Formula & Symmetry & Case & Functional & Remark & Result \\
\hline
an extra Ni atom in amorphous Al3O3N & - & charge -1, mean over cells' lowest sites & r2SCAN & this method missed its lab check; a learned potential made the glass & nearest-neighbour distance from Ni 1.98 Å \\
monoclinic ZrO2 & P21/c & Co on Zr's site, charge -1, spin 2, about C1 symmetry, nucleus: Zr with 7 O at 2.05 to 2.29 Å, 3.82 Å from the atom with the most spin & DD-PBE0 on HSE06 geometries & hardly checked against measurements for such a metal; the isotropic part is numerically unsure by about 3 MHz; the isotropic part lacks core polarization & ⁹¹Zr isotropic hyperfine coupling constant -5.43 MHz \\
wurtzite GaN & P63mc & In on Ga's site next to a vacancy of Ga, charge 0, spin 3/2, about Cs symmetry, nucleus: Ga with 4 N at 1.93 to 1.94 Å, 3.91 Å from the atom with the most spin, mean of 2 alike & r2SCAN on HSE06 geometries & - & ⁶⁹Ga nuclear quadrupole coupling eQV_zz/h 6.83 MHz; net unpaired spin inside the atomic Voronoi polyhedron -0.003 electrons \\
Sb_n cluster (n = 3) on a clean wurtzite ZnO(10-10) slab & - & unreacted with the surface & PBEsol & the same calculation in r2SCAN+rVV10 missed its lab check & E(heaped or upright) − E(flat-lying) 0.96 eV \\
diamond cubic Si & Fd-3m & Pt substitutional next to an In substitutional, charge 0, spin 1/2, about Cs symmetry, nucleus: Pt with 3 Si at 2.32 to 2.34 Å and 1 In at 2.63 Å, part of the defect, 2.34 Å from the atom with the most spin & HSE06 & transition-metal guests' couplings missed their lab check; much of the isotropic part may be the PAW potential's error; the orbital term is left out, and may be large & isotropic ¹⁹⁵Pt hyperfine coupling constant A_iso -303 MHz \\
β-Si3N4(0001) terminated with 6.0 NH2 and 6.0 NH groups per nm² & - & reaction N-SiF3* + NH3 → N-SiF2(NH2)* + HF (co-reactant's ligand exchange; following N-H* + SiF4 → N-SiF3* + HF; the grafted Si is bonded to one NH of the surface), 1.50 nm² cell & transition-state theory on HSE06-D3(BJ)//r2SCAN+rVV10 & r2SCAN+rVV10 missed its lab check on barriers; the products lie above the transition state & log10 of the reaction rate per free site (s⁻¹) from the gas phase at 1 Torr and 100 °C -3.3; log10 of the reaction rate per free site (s⁻¹) from the gas phase at 1 Torr and 200 °C -2.4; log10 of the reaction rate per free site (s⁻¹) from the gas phase at 1 Torr and 300 °C -1.7; log10 of the reaction rate per free site (s⁻¹) from the gas phase at 1 Torr and 400 °C -1.3; log10 of the rate constant (s⁻¹) for reaction from the adsorbed state at 100 °C 3.1; log10 of the rate constant (s⁻¹) for reaction from the adsorbed state at 200 °C 5.1 \\
HfSiO4 & I41/amd & antisite Si on the Hf sublattice next to a F atom occupying an O lattice site, charge 0, spin 1/2, about C1 symmetry, nucleus: O with 1 Si at 1.61 Å and 1 Hf at 2.04 Å, 2.49 Å from the atom with the most spin & HSE06 & - & integrated p spin density inside the atomic PAW sphere 0.026 electrons \\
baddeleyite-type HfO2 & - & Lu atom occupying a Hf lattice site, charge 0, spin 1/2, about C1 symmetry, nucleus: Hf with 7 O at 2.04 to 2.22 Å, 2.21 Å from the atom with the most spin & r2SCAN on HSE06 geometries & a lower, rearranged state exists & net unpaired spin inside the atomic Voronoi polyhedron -0.012 electrons \\
a-InZnO (In:Zn = 1:5) & - & O atom (bonded to 2 In and 1 Zn; 2.64 Å from the defect) at interstitial H (charge -1; as H on metal; nearest metals Zn at 1.7 Å, Zn at 1.7 Å, Zn at 2.6 Å, In at 2.6 Å and In at 3.3 Å) & r2SCAN & not checked against measurements; a learned potential made the glass; usually not the lowest form at this charge; without the cell's charged background, about 0.2 eV higher per unit of positive charge; with the core hole its sign may differ & O 1s binding energy shift in the initial-state approximation, relative to the O mean in the pristine film -0.45 eV; O 1s binding energy shift in the initial-state approximation, relative to the same atom without the defect 0.12 eV \\
reaction Ru(tmm)(CO)3* → Ru(tmm)(CO)2* + CO* on Al-terminated RuAl(100) precovered with 14.9 Al per nm² & - & 1.61 nm² cell, tmm: trimethylenemethane & harmonic transition-state theory on RPBE//rev-vdW-DF2 & the saddle has no imaginary mode on a rigid slab; the surface itself rearranges; the layer is metastable; may be too fast, as any rise to the separated fragments isn't counted & log10 of the reaction probability per incident gas molecule at 300 °C -10.9 \\
amorphous Ga-Zn oxide (Ga:Zn = 1:2) & - & O atom (neighbours Ga at 1.86 Å (which has 4 O), Ga at 1.88 Å (5 O), Zn at 1.96 Å (4 O)), defect-free, quenched sample 5, 1 eV broadening, energy scale calibrated to ZnO's measured peak & r2SCAN with a full core hole & not checked against measurements; a learned potential made the glass & O K-edge absorption cross section at the 1st of 3 peaks 1.31 Mb; O K-edge XANES peak height (absolute cross section, 2nd of 3 peaks) 0.86 Mb; absolute height of the 3rd of 3 oxygen K-edge absorption peaks 0.49 Mb \\
diamond(001)-2x1, H-covered except at the site & - & reaction H(g) + F* → HF(g) (abstraction by a radical) at a surface C atom, a neighbouring C bears H, 1.01 nm² cell & RPBE//r2SCAN+rVV10 & not checked against measurements & ΔE_ads before reaction (negative if bound) 0.07 eV; reaction energy from separated reactants to separated products -0.97 eV; reaction energy from separated reactants to adsorbed products, before desorption -1.25 eV; desorption energy E_des (gaseous product) 0.28 eV \\
initially clean, siloxane-terminated α-quartz SiO2(0001) with 1.4 O/nm² replaced by Cl (2 Cl per O) & - & reaction O(surface) + 2 HCl(g) → 2 Cl(surface) + H2O(g), 1.44 nm² cell & r2SCAN+rVV10 & not checked against measurements; a rebuilt layer, which a real surface needn't reach & mean reaction energy between zero coverage and this coverage 0.11 eV; mean differential reaction energy over the coverage step from 0.7 per nm² to this coverage 0.14 eV \\
bare In0.5Ga0.5As(110) & - & etch step *AsH + HF(g) → F (on 1 Ga) + *AsH-H (HF splitting its H-F bond; once the site has reacted with 1 HF), 1.46 nm² cell & transition-state theory on RPBE//r2SCAN+rVV10 & not checked against measurements; a lower path may exist; the alloy is an ordered stand-in & log10 of the reaction rate per free site in s⁻¹ from the gas phase at 1 Torr and 250 °C -2.7; log10 of the reaction rate per free site in s⁻¹ from the gas phase at 1 Torr and 600 °C 0.1; log10 of the rate constant in s⁻¹ for reaction from the adsorbed state at 25 °C -6.9; log10 of the rate constant in s⁻¹ for reaction from the adsorbed state at 250 °C 2.4; log10 of the rate constant in s⁻¹ for reaction from the adsorbed state at 600 °C 7.5 \\
bare cubic bixbyite In2O3(111) & - & band of the Mo-Cl stretch of Cl bonded to Mo (one mode per cell) at the reacting site after the step MoO2Cl2 → MoO2Cl* + Cl*, 1.8 nm² cell & rev-vdW-DF2 & such values missed their lab check in r2SCAN+rVV10; other bonds also changed, which the equation doesn't show; the product may have lower forms & harmonic normal-mode frequency 442 cm⁻¹ \\
a single Ti adatom on Co(0001) under 1.5% of biaxial tension & - & - & RPBE & - & d_min(adatom–Co) at the lowest-energy adsorption site 2.27 Å; height above the topmost atom of the clean surface at the most stable adsorption site 1.69 Å; Bader charge at the most stable site 0.93 e; abs(ms) of the adatom from Hirshfeld partitioning, lowest-energy adsorption site 1.17 Bohr magnetons \\
short-circuited metal-insulator-metal stack (metal: Ta(111), insulator: wurtzite Al0.86B0.14N(0001)) & - & 8 cation planes thick, ordered alloy with zigzag chains of the rarer cation, bcc Ta strained to fit the film, single domain, at the interface that the polarization points away from & r2SCAN+rVV10 & not checked against measurements; an electrode reconstructed; an interface reacted & number of contacts per unit area between film Al and electrode Ta atoms 23.3 per nm²; d_min(Al_film–Ta_electrode) 2.83 Å; mean interfacial bond length between film Al and electrode Ta 3.10 Å \\
ligand redistribution CoCl2(g) + Si2H6(g) → CoHCl(g) + SiH3SiH2Cl(g) & - & - & CCSD(T)//ωB97X-D3(BJ) & not checked against measurements & ΔH_rxn at 298 K 73.5 kJ mol⁻¹ \\
w-ZnS:Mg with Mg at 4.17% of cation sites & - & stress-free, one quasi-random Zn46Mg2S48 cell, single domain & r2SCAN+rVV10 & - & frozen-ion piezoelectric constant e33 -0.71 C/m²; internal-strain term of e33 0.94 C/m²; clamped-ion elastic constant C33 184 GPa \\
gas-phase complex formed between Al(C2H5)3 and CH3C(O)OH before protolysis releases C2H6 and leaves Al(CH3C(O)O)(C2H5)2 & - & singlet & PW6B95-D3(BJ)//ωB97X-D3(BJ) & not checked against measurements & relative enthalpy ΔH at 298 K (isolated reactants taken as zero) -90.3 kJ mol⁻¹ \\
uncovered (111) face of platinum & - & surface Pt atom (bonded to 9 Pt, and to C and W of the adsorbate; 0.1 Å above the adsorbate-free surface's top heavy atom) beside the adsorbed product of the step W(CO)6 → W(CO)5* + CO*, coverage 0.94 per nm² & RPBE ΔSCF on r2SCAN+rVV10 geometries & its lab check passed, but had no case like this; the program warned about the relaxation's electronic state; the product may have lower forms & Pt 4f7/2 core-level binding energy relative to EF (calibrated against one experimental peak) 71.50 eV; binding energy offset of the platinum 4f7/2 photoemission peak from the substrate's own peak 0.44 eV \\
3C-SiC & - & Au atom occupying a Si lattice site, 3C polytype, charge +1, spin 1, about C1 symmetry & HSE06 & the ground state is unsure & net unpaired spin on all gold atoms combined 0.36 electrons; net unpaired spin on all carbon atoms combined 1.49 electrons; net unpaired spin on all silicon atoms combined 0.15 electrons \\
the gas-phase addition RuO4 + SiCl(CH3)3 → RuO3(Si(CH3)3(O))Cl & - & - & ωB97M-V//ωB97X-D3(BJ) & - & κ_Eckart (highest TS, 100 °C) 1; κ_Eckart (highest TS, 200 °C) 1; κ_Eckart (highest TS, 300 °C) 1; κ_Eckart (highest TS, 400 °C) 1 \\
SiH2Cl2* → SiH2Cl* + Cl* on Mo-precovered, Si-terminated Mo3Si(110) (17.7 Mo/nm²) & - & 1.35 nm² cell & harmonic transition-state theory on RPBE//rev-vdW-DF2 & may be too fast, as any rise to the separated fragments isn't counted; a reactant or product has no intact minimum; further bonds break past the saddle & log10 of the reaction probability per incident gas molecule at 300 °C -2.1 \\